Simulation summary

wet-etch step in which aqueous NH2O⁻ cleaves Si(OH)3-H at the Si-H bond, 3 further explicit waters, etchant at 1 mol/L, associative path by ωB97M-V/SMD//B3LYP-D4 (remark: this method missed its lab check) -> ΔG(separated reactants → reactant complex) at 25 °C -28.4 kJ/mol, G(TS1) − G(separated reactants) for Si–O formation at 25 °C 10.6 kJ/mol, ΔG of the first intermediate (adduct) vs. separated reactants at 25 °C -3.3 kJ/mol, free energy of the second transition state (Si–H bond breaking) relative to the isolated reactants at 25 °C 36.6 kJ/mol, G(INT2) − G(separated reactants) at 25 °C (bond broken, new group on the center) 10.9 kJ/mol, G(product complex) − G(separated reactants) at 25 °C -97.9 kJ/mol
three-step thermal ALD cycle Ru(Me-amd)2(CO)2 → O3 → H2 depositing Ru on Ru(10-11), doses: 10 Pa for 2 s then 100 Pa for 10 s then 100 Pa for 10 s, with 5 s purges, Me-amd: N,N'-dimethylacetamidinate by a mean-field microkinetic model on rev-vdW-DF2 (worse than guessing on published processes) (remark: this model missed its lab check; the precursor already loosens a ligand as it lands; the model has no sink for the precursor's carbon, so any that stays limits growth; saturation is unsure, as dense layers rebuild the surface; the precursor may go on decomposing, so the real window may end far lower; the film may be impure) -> T_min of the ALD window (scan range 50–400 °C) 125 °C
indium zinc oxide (amorphous, 1 In per 5 Zn), O atom (bonded to 4 Zn at 1.96 to 2.19 Å), defect-free, quenched sample 6 by LAK on r2SCAN geometries (remark: such values missed their lab check; a learned potential made the glass) -> ¹⁷O quadrupolar coupling constant C_Q -2.11 MHz
V_O + H near the interface of a-ZrO2 on a-Al2O3, 5.4 Å into the amorphous ZrO2 from interface 1 by HSE06 (remark: one site in one model; a lower structure may be missing; the passivant doesn't stay bonded at the defect; includes a wider rearrangement of the stack; not checked against measurements) -> energy released on binding a free H atom, with the Fermi level at the valence-band maximum of amorphous ZrO2 5.39 eV, hydrogen binding energy (positive when bound, relative to the free atom) for a midgap Fermi level in amorphous ZrO2 2.85 eV
alpha-gallium sesquioxide, N_O, charge +5, N relaxed off the site, like an interstitial beside a vacancy by PBEsol (partly with r2SCAN force constants) + T-matrix (remark: not checked against measurements; the defect's scattering is probably a little low; a charged defect's resonance can depend on the cell's size) -> lowest resonance frequency in phonon scattering from the phase shifts, including broad resonances 2.6 THz
amorphous HfO2 with 6.7 OH per nm², then modified (OH replaced by F: 5.0 per nm²), recoil ejection of HfF from the surface, kick along the outward normal to the group HfF as a whole with ligands that it shared with its neighbours, which has 5 Hf-O and 1 F-Hf bonds to the surface and whose Hf lies 4.36 Å below the highest atom, 1.19 nm² cell at 0 K by r²SCAN (remark: a learned potential made the glass) -> mean Bader charge on the bonded O neighbors before the kick -1.32 e
the reaction cyclo[C(CHCH)CHCHCHCH]* → cyclo[C(CHC)CHCHCHCH]* + H* on Al-terminated Ni2Al3(10-11) by harmonic transition-state theory on r2SCAN+rVV10//rev-vdW-DF2 (remark: the same calculation in rev-vdW-DF2 missed its lab check on barriers) -> log10 of the forward rate coefficient in s⁻¹ at 200 °C 4.5, log10 of the forward rate coefficient in s⁻¹ at 300 °C 6.1, log10 of the forward rate coefficient in s⁻¹ at 400 °C 7.2, log10 of the reverse rate constant in s⁻¹ at 300 °C, per site at unit coverages 2.7
SiHCl3 adsorbed on the Si-terminated NbSi2(10-12) surface pre-covered by 5.2 I nm⁻², 1.53 nm² cell by RPBE//rev-vdW-DF2 (remark: the same calculation in rev-vdW-DF2 missed its lab check on clean surfaces; the surface itself rearranges) -> chemisorption or physisorption energy (negative if bound) 0.33 eV
bare AlN(10-10) facet, reaction H2 → H* + H* (dissociative adsorption), 0.93 nm² cell by transition-state theory on rev-vdW-DF2//r2SCAN+rVV10 (remark: r2SCAN+rVV10 missed its lab check on barriers) -> log10 of the reaction rate per free site in s⁻¹ from the gas at 1 Torr and 100 °C 5.5, log10 of the reaction rate per free site in s⁻¹ from the gas at 1 Torr and 200 °C 5.0, log10 of the reaction rate per free site in s⁻¹ from the gas at 1 Torr and 300 °C 4.8, log10 of the reaction rate per free site in s⁻¹ from the gas at 1 Torr and 400 °C 4.6
dissociation of adsorbed H2O2 into 2 adsorbed OH on Mo(110) at a Cl precoverage of 8.9 nm⁻², 1.12 nm² cell by rev-vdW-DF2 (remark: this method missed its lab check on clean surfaces' barriers; the layer rearranges into a higher form than its reference, and a lower one may exist; the barrier may be too high, as the path starts above the reactants' lowest state; the saddle is mainly another motion than the bond's breaking) -> activation barrier for the back reaction starting from separately adsorbed products 5.51 eV
amorphous AlOF, ligand transfer F* + SiHCl(CH3)2 → H* + SiFCl(CH3)2, which hands H to a top Al atom (originally bonded to 4 F and 2 O), 1.39 nm² cell by HSE06-D3(BJ)//r2SCAN+rVV10 (remark: not checked against measurements; includes a rearrangement after desorption; one site of one small amorphous model; the starting site has a lower form) -> desorption energy of the gaseous reaction product -0.12 eV
niobium diboride (P6/mmm, no. 191), vacancy-assisted In migration, on Nb's site, paired with a vacancy of Nb by RPBE on r2SCAN geometries (remark: the same calculation in r2SCAN missed its lab check) -> diffusion activation energy at constant vacancy concentration 5.28 eV
a 2-atom Pt cluster on θ-TaN(0001), with a full layer of NH in the places of the next N, unreacted with the surface by r2SCAN+rVV10 (remark: this method missed its lab check; rests on an intact structure that is metastable against reacting with the surface; the program warned about an electronic state; the slab's magnetism may be an artefact; an idealized termination) -> ΔE(upright or heaped − flat-lying) -0.58 eV
m-zirconium(IV) oxide, (Y_Zr–N_O) defect complex, charge +1, spin 1/2, on the O site with 3 Zr at a mean 2.09 Å, about C1 symmetry, nucleus: Zr with 6 O at 2.07 to 2.28 Å and 1 N at 2.28 Å, 2.28 Å from the atom with the most spin by r2SCAN on HSE06 geometries (remark: the isotropic part is numerically unsure by about 3 MHz; the isotropic part lacks core polarization; in a test radical the isotropic part was over 25% off the all-electron value) -> isotropic ⁹¹Zr HFCC 10.5 MHz
indium zinc oxide (amorphous, 5 In per 1 Zn), Zn atom (neighbours O at 1.96, 2.05, 2.12 and 2.30 Å; H at 1.74 Å; nearest metal Zn at 2.82 Å; 1.74 Å from the defect) at an O vacancy holding one H (charge +1; as H on metal; the missing O was bonded to 2 In and 1 Zn; nearest metals Zn at 1.9 Å, In at 2.2 Å, In at 2.5 Å, Zn at 3.2 Å and In at 3.2 Å) by HSE06 on r2SCAN geometries (remark: such values missed their lab check; a learned potential made the glass) -> ⁶⁷Zn quadrupole coupling constant (C_Q) -12.9 MHz, EFG asymmetry parameter η 0.56
surface reaction BH3* → BH2* + H* over Rh(111) in the presence of 1.9 adsorbed acac groups per nm², 1.57 nm² cell, acac: acetylacetonate by rev-vdW-DF2 (remark: this method missed its lab check on clean surfaces' barriers; the clean surface's cell may differ in width) -> transition-state destabilisation relative to the clean surface, both energies referenced to the gas (positive = less stable) 0.13 eV
Ge vacancy near the SiO2/Si0.75Ge0.25(110) interface (Si0.75Ge0.25 strained to Si), 2.6 Å into the Si0.75Ge0.25 from interface 2, at a site bonded to 4 Si by HSE06 (remark: one site in one model; shallow levels aren't counted; includes a wider rearrangement of the stack; the defect moves or rebonds away from this site) -> stable defect charge at E_F − E_V = 0, with E_V that of Si0.75Ge0.25 0.00 e, favored charge state under n-type-limit conditions, E_F = E_C of Si0.75Ge0.25 -1 e
Pd6 cluster on Ag(111), lowest form found, unreacted with the surface by r2SCAN+rVV10 (remark: this method missed its lab check; rests on an intact structure that is metastable against reacting with the surface; this method wrongly makes the bulk metal magnetic) -> formation energy per metal atom (reference: bulk metal) 0.78 eV
GeTe (R3m), polar rhombohedral structure, in tension along [2-1-10], other stresses relaxed by r²SCAN (remark: past the first instability in r2SCAN) -> d(Ge–Te) of the most stretched bond at tensile strain ε = 5% 3.299 angstrom, d(Ge–Te) of the most stretched bond at tensile strain ε = 7.5% 3.323 angstrom, d(Ge–Te) of the most stretched bond at tensile strain ε = 10% 3.354 angstrom, d(Ge–Te) of the most stretched bond at tensile strain ε = 12.5% 3.393 angstrom, d(Ge–Te) of the most stretched bond at tensile strain ε = 15% 3.449 angstrom, d(Ge–Te) of the most stretched bond at tensile strain ε = 17.5% 3.513 angstrom
the gas-phase protolysis Ni(acac)2 + HI → Ni(acac)I + Hacac, Hacac: acetylacetone (enol), acac: acetylacetonate by ωB97M-V//ωB97X-D3(BJ) (remark: this method missed its lab check on transition metals' reaction enthalpies; a ground state's spin is unsure) -> 298 K reaction enthalpy 10.4 kJ/mol, ΔG_r at 1 bar and 100 °C -5.1 kJ/mol, ΔG_r at 1 bar and 200 °C -9.4 kJ/mol, ΔG_r at 1 bar and 300 °C -13.6 kJ/mol, ΔG_r at 1 bar and 400 °C -17.6 kJ/mol
wurtzite ZnO (P63mc), Ag on Zn's site next to a vacancy of O, net spin 1 μB at charge 0 and 0 μB at charge -1 by DD-r2SCAN (remark: one charge is never the lowest (negative U); such values missed their lab check) -> photoluminescence linewidth at 0 K for recombination of a valence-band hole with the defect in charge state -1 0.38 eV
Sb_Ti defect at a depth of 4.6 Å in Si/Ti-terminated C54-TiSi2(131), axes a < b < c by rev-vdW-DF2 -> z(Sb) − z(top atoms of clean surface) -4.42 angstrom, off-centre displacement of the antimony atom 0.24 angstrom, distance from the antimony atom to its nearest silicon neighbor 2.68 angstrom, distance from the antimony atom to its nearest titanium neighbor 3.12 angstrom, net charge on antimony (Bader partitioning) 0.00 e, maximum relaxation distance of any host atom 0.42 angstrom
protolytic elimination of HCl from TiCl4 + CH3CH2OH to form Ti(CH3CH2O)Cl3 in the gas phase by transition-state theory with Eckart tunneling on r2SCAN-D4//ωB97X-D3(BJ) (remark: the same calculation in ωB97M-V missed its lab check on rates) -> log10 k_HPL at 100 °C (k in cm³/molecule/s) -15.0, log10 k_HPL at 200 °C (k in cm³/molecule/s) -14.8, log10 k_HPL at 300 °C (k in cm³/molecule/s) -14.7, log10 k_HPL at 400 °C (k in cm³/molecule/s) -14.6
reaction Al(CH3CH(CH2)CH3)2Cl* → Al(CH3CH(CH2)CH3)Cl* + CH3CH(CH2)CH3* on Al/Cu-terminated θ-CuAl2(101) by r2SCAN+rVV10//rev-vdW-DF2 (remark: the same calculation in rev-vdW-DF2 missed its lab check) -> E_TS − E_IS, with the adsorbed reactant as initial state 0.33 eV, TS energy vs. gas-phase reactant -1.41 eV